Calculated properties

scandium magnesium zinc nitride Sc6MgZnN2 in Fm-3m, No. 225 / r2SCAN meta-GGA / energy of formation: -0.99 eV/atom
rubidium manganese bromide Rb3Mn2Br7 in I4/mmm, No. 139 / r2SCAN meta-GGA / energy of formation: -1.63 eV/atom
MgAgSn in F-43m / DFT (PBE) / energy of formation: -0.17 eV/atom
rubidium yttrium telluride RbYTe2 in P-3m1, No. 164 / r2SCAN+rVV10 / energy of formation: -1.64 eV/atom
WCoSi in Pnma, no spin / r2SCAN meta-GGA / energy of formation: -0.30 eV/atom
cesium cobalt oxide CsCoO2 in P-1, No. 2 / r2SCAN+U / energy of formation: -1.35 eV/atom
Ti3ReCu in I4mm / r2SCAN meta-GGA / energy of formation: -0.23 eV/atom
CoIBr in I212121 / r2SCAN+U / energy of formation: -0.50 eV/atom
lithium titanyl arsenate in Aem2, No. 39 / r2SCAN meta-GGA / energy of formation: -2.29 eV/atom
IrTe6Br3 in R-3c, No. 167 / r2SCAN+rVV10 / energy of formation: -0.32 eV/atom
hafnium tantalum cobalt hydride HfTaCo2H6 in Amm2, No. 38 / r2SCAN meta-GGA / energy of formation: -0.24 eV/atom
potassium tantalum molybdenum oxide K3Ta2Mo2O12 in P4mm, No. 99 / r2SCAN meta-GGA / energy of formation: -2.54 eV/atom
rubidium potassium selenide RbKSe in Pnma, No. 62 / r2SCAN+rVV10 / energy of formation: -1.30 eV/atom
KAg3CdC6N6 in P312, No. 149 / r2SCAN meta-GGA / energy of formation: 0.20 eV/atom
Ho5In3 in I422 / r2SCAN meta-GGA / energy of formation: -0.49 eV/atom
CsC3N3Se3 in C2/c, No. 15 / r2SCAN+rVV10 / energy of formation: 0.12 eV/atom
CsLiMg2Bi2 intermetallic in P-3m1, No. 164 / r2SCAN meta-GGA / energy of formation: -0.56 eV/atom
copper cobalt oxide Cu3Co4O12 in Im-3, No. 204, spin polarization neglected / DFT (PBE) / energy of formation: -0.67 eV/atom
nickel orthosilicate in Cmmm, No. 65 / r2SCAN+U+rVV10 / energy of formation: -1.95 eV/atom; vs expt.: Ni2SiO4 (Pnma): formation enthalpy = -334.35 kcal/mol (298 K)
YSeCl7 in R3, No. 146 / r2SCAN+D4 / energy of formation: -1.35 eV/atom
sodium fluoride in P63/mmc, No. 194 / HSE06 hybrid DFT / energy of formation: -2.77 eV/atom; vs expt.: NaF (Fm-3m): formation enthalpy = -573.65 kJ/mol (298.15 K)
cesium chromium sulfide CsCr3S5 in C2/m, No. 12 / DFT (PBE) / energy of formation: -0.85 eV/atom
barium lead fluoride BaPb2F6 in P-62c, No. 190 / HSEsol / energy of formation: -2.91 eV/atom
LiRuGe in P-3m1 / r2SCAN meta-GGA / energy of formation: -0.28 eV/atom
Tb(OH)3 in P63/m / r2SCAN meta-GGA / energy of formation: -1.99 eV/atom
lithium lead oxide Li2PbO2 in Pmn21, No. 31 / r2SCAN meta-GGA / energy of formation: -1.64 eV/atom
Lu5Ta3O6N6 in P1 / HSE06 hybrid DFT / energy of formation: -2.42 eV/atom
K4(CO3)(O2) in P-1 / r2SCAN meta-GGA / energy of formation: -1.59 eV/atom
strontium orthovanadate in R-3m, No. 166 / r2SCAN meta-GGA / energy of formation: -3.12 eV/atom
LiAgO2 in P42/mmc / r2SCAN meta-GGA / energy of formation: -0.88 eV/atom
Ti2NiCu intermetallic in Pmma, No. 51 / DFT (PBE) / energy of formation: -0.23 eV/atom
sodium nickel fluoride Na5Ni3F18 in C2, No. 5 / r2SCAN+U / energy of formation: -2.12 eV/atom